DFT results

## CrV3 (R-3m)
DFT (r2SCAN) results
N(EF): 0.81 per eV per atom